Calculations on V2NiCu(110) (P4/mmm, no. 123) (8.8 Å film) with r²SCAN yield a surface formation energy of 2.56 J/m2.
With HSE06, we obtain for Hf incorporated on the Ti sublattice in ZrTiSi2O8 (Cm, no. 8) (1 in 4) (remark: doubtful: it includes the strain energy of another functional's geometry) a substitutional energy of -1.32 eV.
With GGA-PBEsol, we obtain for a neutral native Ni interstitial in half-Heusler GdNiBi (24-atom cell) a total spin moment per cell of 56.07 μ_B and a maximum local spin moment of 6.967 μ_B.
Calculations on a neutral Yb-site vacancy in Yb4Rh7As6 (Im-3m, no. 229) (34-atom cell) with r²SCAN (remark: doubtful; 4f moments left out) yield a total spin moment per cell of 0.000 μ_B.